## VTa3CN3 (P3m1, No. 156), cell parameters taken from VW3CN3
BLYP results
DOS within ~0.2 eV of E_F: 0.384 states/eV per atom

## intermetallic MgMoRh2 (P4/mmm, No. 123)
HSE12s results
DOS within ~0.2 eV of E_F: 0.489 states/eV per atom

## ScTa3 (P63/mmc)
LDA results
DOS within ~0.2 eV of E_F: 1.189 states/eV per atom

## intermetallic V2MoIr (P4/mmm, No. 123)
r²SCAN results
DOS within ~0.2 eV of E_F: 1.042 states/eV per atom
average Fermi velocity: 3.206 10⁵ m/s